When Si on Ga's site next to a vacancy of Ga in wurtzite GaN (space group P63mc) (charge -1, spin 1/2, about C1 symmetry) is calculated with DD-PBE0 on HSE06 geometries, the summed spin population Σρ(Ga) is -0.01 electrons, the summed spin population Σρ(N) is 1.01 electrons and the summed spin population Σρ(Si) is 0.00 electrons. When N on O's site next to Si on Ga's site in InGaZnO4 (space group P2/m) (Ga and Zn ordered in rows, charge +1, spin 1/2, on the O site with 2 Ga and 2 Zn at a mean 2.03 Å, about C1 symmetry) is calculated with PBEsol on HSE06 geometries, the summed spin population Σρ(Ga) is 0.00 electrons, the summed spin population Σρ(In) is 0.00 electrons, the summed spin population Σρ(N) is 0.70 electrons, the summed spin population Σρ(O) is 0.27 electrons, the summed spin population Σρ(Si) is 0.00 electrons and the summed spin population Σρ(Zn) is 0.04 electrons.